compound, space group, case, functional, remark, magnetization M [μB/atom]
orthorhombic LaCo2P, "Cmmm, no. 65", ferromagnetic configuration, GAM, -, 0.35
orthorhombic CrAg5, "Cmmm, no. 65", 120° spin spiral, DFT-PBEsol, -, 0.00
rhombohedral Fe6Si3N2, "R-3m, no. 166", 6 GPa, OFR2, -, 0.42
tetragonal FeCo5Ga2, "I4/mmm, no. 139", -, DFT (r2SCAN), -, 1.37
orthorhombic PtCo3Pd, "Imm2, no. 44", -, DFT (r2SCAN), -, 1.32
zircon-type gadolinium orthovanadate, -, +1.5% isotropic strain within the (100) plane, DD-RSH-CAM, -, 1.17
orthorhombic BaEuAg2Cu2Ge4, "C222, no. 21", uniaxial strain ε = +2% along [001], DFT-PBEsol, -, 0.68
fluorite americium(IV) oxide, -, +2.25% isotropic strain within the (001) plane, hybrid DFT (HSE06), -, 1.67
rhombohedral W3VCrN5, "R3m, no. 160", 4.5 GPa, DFT (r2SCAN), not the ground state, 0.48
NbNi8, I4/mmm, +1.5% biaxial strain in the (100) plane, BEEF-vdW, -, 0.10
tetragonal Sc3Cu4, "I4/mmm, no. 139", +0.8% isotropic strain within the (001) plane, r2SCAN+rVV10, -, 0.15
tetragonal CrCo7, "P4/mmm, no. 123", -3% isotropic strain within the (001) plane, TASK, -, 1.84
tetragonal Rh2MnIn, "P4/mmm, no. 123", -, DFT (LDA), -, 1.09
VReFe4, F-43m, +1% biaxial strain in the (001) plane, DFT (LDA), -, 0.51
orthorhombic Ni4P2O9, "Pnma, no. 62", -, vdW-DF, -, 0.52
MnPt2Co3, C2/m, "+1.5% uniaxial strain along [010], other dimensions held", DFT (r2SCAN), -, 1.77